| crystal | symmetry | system | theory | remark | result |
|---|---|---|---|---|---|
| 2H-tungsten diselenide | P6$_{3}$/mmc | defect pair of Cl at the Se position and the H interstitial, 2H polytype, at the measured lattice, charge 0, atom: W with 1 H at 1.62 Å and 5 Se at 2.49 to 2.52 Å, 1.6 Å from the defect | r2SCAN meta-GGA | - | ground-state q$_{Bader}$(W) 1.08 e; W Bader charge variation ΔQ with respect to the perfect lattice 0.00 e |
| bcc Mo(111) under a thin melt-quenched MoO2 layer | - | layer of 43 atoms per nm², mean of 2 samples, 155 Å² surface cell | LAK + Boltzmann transport | the same calculation in r2SCAN missed its lab check; a learned potential made the layer | degree of diffuse electron scattering, 1 - p (0 when purely specular) 0.743; surface-scattering contribution to the resistivity–thickness product per surface, thick-film limit 8.83 μΩ cm nm |
| reaction SiClI$_{2}$* → SiI$_{2}$* + Cl* on Ru/Si-terminated CsCl-type RuSi(110) | - | - | optB88-vdW//rev-vdW-DF2 | not checked against measurements | surface reaction energy ΔE, each adsorbate in its own cell 0.86 eV |
| initially clean MgO(100) with 2.8 adsorbed HF molecules per nm² | - | 1.41 nm² slab cell | r2SCAN+rVV10 | a rebuilt layer, which a real surface needn't reach; from a provisional projection | mean pre-modification ICOHP of the unbroken back bonds to Mg for a lifted surface O atom that binds 1 added H -1.41 eV; average ICOHP of the intact O–Mg back bonds after modification for a lifted surface O atom bonded to 1 added H -1.71 eV |
| amorphous In2O3 | - | O atom (bonded to 3 In; 3.95 Å from the defect) (the lower in shift of 2 such) at interstitial H (charge +1; as a hydroxyl; nearest metals In at 2.6 Å, In at 2.6 Å, In at 2.7 Å, In at 3.1 Å and In at 3.3 Å) | r2SCAN meta-GGA | not checked against measurements; a learned potential made the glass; without the cell's charged background, about 0.2 eV higher per unit of positive charge; with the core hole its sign may differ | O 1s binding energy shift in the initial-state approximation, relative to the O mean in the pristine film -0.29 eV; O 1s BE shift (initial state only, same atom, defective minus pristine) 0.15 eV |
| (2×1) phase of H-covered Ge(001) | - | reaction SiH2Cl2(g) + H* → SiHCl2* + H2(g) (exchange with a surface group; the two bonds swap partners) at a surface Ge atom, in-plane supercell area 2.56 nm² | transition-state theory on RPBE//r2SCAN+rVV10 | not checked against measurements; a lower path may exist | log rate (base 10, s⁻¹ per free site) with the gas at 1 Torr as the initial state, at 300 °C -20.2; log rate (base 10, s⁻¹ per free site) with the gas at 1 Torr as the initial state, at 400 °C -16.9; log rate (base 10, s⁻¹ per free site) with the gas at 1 Torr as the initial state, at 500 °C -14.4 |
| Zr-doped monoclinic (P21/c) HfO$_{2}$ with 75% of the cation sites substituted, the dopants filling adjacent cation planes in turn, normal to the polar phase's c axis | - | no external stress, supercell composition Zr$_{24}$Hf$_{8}$O$_{64}$ | HSE06 on r2SCAN+rVV10 geometries | not checked against measurements | highest occupied level relative to that of the polar Pca2_1 phase, aligned at the anions 0.01 eV; CBO with respect to the polar Pca21 phase, aligned at the anions -0.27 eV |
| ferroelectric lithium tantalate | - | C at the O position | HSE06 hybrid DFT | - | distance between C and its nearest neighbor O in the +4 charge state 1.29 Å; magnitude of the C displacement from its lattice site for defect charge +4 1.63 Å; distance between C and its nearest neighbor Ta in the -2 charge state 1.89 Å; magnitude of the C displacement from its lattice site for defect charge -2 0.13 Å |
| gaseous Al(iBu)3 | - | name: triisobutylaluminium (TIBA) | r2SCAN-D4//ωB97X-D3(BJ) | - | adiabatic ionization energy 7.63 eV |
| an O vacancy near the interface of amorphous HfO2 on amorphous In3GaZn2O8 | - | 2.0 Å into the amorphous HfO2 from interface 1, at a site bonded to 2 Hf + 1 Zn, Fermi level at the VBM of amorphous In3GaZn2O8, against O2 molecules | HISS | one site in one model; not converged with the cell's size; not checked against measurements | formation energy (q = 0) 5.23 eV |
| aqueous-phase oxidation of Ge(SiH$_{3}$)(OH)$_{2}$-SiH$_{3}$ (a model cluster for SiGe) with H$_{2}$O$_{2}$ at the Ge-Si bond | - | 1 M etchant, +6 explicit H2O, multi-step oxidation | ωB97M-V/SMD//B3LYP-D4 | this method missed its lab check; ωB97M-V's barriers for Ge and SiGe are far above those from measured etch rates | Δ‡G at 25 °C (greatest increase from the reactants or any preceding local minimum) 82.3 kJ/mol; base-10 logarithm of the per-bond Eyring rate in s⁻¹ at 25 °C and an etchant concentration of 1 mol L⁻¹ -1.6; dilute-limit log k at 25 °C (k = second-order Eyring rate constant per bond in M⁻¹ s⁻¹) -1.6 |
| In-Ga-Zn oxide (amorphous, 1:2:1 metal atomic ratio) | - | O atom (of a hydroxyl; neighbours Ga at 1.88 Å (which has 4 O), Ga at 2.04 Å (5 O); H at 0.966 Å; 0.97 Å from the defect) at interstitial H (charge -1; as a hydroxyl; nearest metals Ga at 2.5 Å, Ga at 2.6 Å, Ga at 2.9 Å, Ga at 3.0 Å and Zn at 3.2 Å) | LAK on r2SCAN geometries | such values missed their lab check; a learned potential made the glass; metals trap two of the electrons, and in HSE06 such forms are almost never as stable as charge +1; the sign means little, as η is near 1 | ¹⁷O NMR quadrupolar coupling parameter C_Q 7.53 MHz; electric field gradient asymmetry parameter 0.94 |
| vapor-phase ligand metathesis of MoCl$_{4}$ with SiH$_{2}$Cl$_{2}$ giving MoHCl$_{3}$ and SiHCl$_{3}$ | - | - | ωB97X-D3(BJ) | - | entropy of reaction at 298 K and 1 bar 8.0 J/(mol K); reaction zero-point energy change ΔE$_{ZPE}$ -2.3 kJ/mol |
| SrCu$_{4}$As$_{2}$ | R$\bar{3}$m | geometry optimized at the r²SCAN level | r2SCAN + Boltzmann transport with a constant mean free path | this method missed its lab check | ordinary low-field Hall coefficient R$_{H}$ for B ∥ a at 295 K (negative for electrons) -12.0 ×10⁻¹⁰ m³/C; low-field ordinary R$_{H}$ (295 K, H ∥ c) 7.21 ×10⁻¹⁰ m³/C; orientationally averaged weak-field ordinary Hall coefficient at 295 K -5.60 ×10⁻¹⁰ m³/C |
| C_N at the 180° domain wall parallel to (10$\bar{1}$0) in hexagonal wurtzite AlN | - | zigzag inversion domain boundary (IDB*), charge state q = -1, one defect per 185 Å² of wall, planar wall motion | LDA on r2SCAN+rVV10 geometries | not checked against measurements | DW migration barrier, defect-free, same wall area 5.791 eV |
| bare GaAs(111)A(2×2) slab | - | reaction SiH4(g) → SiH3* + H* (dissociative adsorption; SiH3 goes to the As atom and H to the Ga atom) at two bonded surface atoms (bare Ga and bare As), in-plane supercell area 1.66 nm² | r2SCAN+rVV10 | - | difference in zero-point energy between the transition state and the adsorbed state -0.02 eV; difference in zero-point energy between the transition state and the separated reactants 0.01 eV; change in zero-point energy on adsorption, before reaction 0.03 eV; zero-point vibrational contribution to the energy of reaction, with the separated reactants as the zero of energy and the product as the final state 0.04 eV |